First-principles data

arsenopyrite-type FeAsSe, (100) face, 10.7-Å-thick slab by HSE -> calculated Eg (direct) 1.105 eV; vs measured: bulk FeAsSe (arsenopyrite type, P21/c): band gap = 0.6 eV (ceramic, thermal gap, from data at 600-900 K, resistivity versus temperature)
A15 AuNb₃ by LDA -> electronic density of states near the Fermi level (within about 0.4 eV) 1.187 states/eV per atom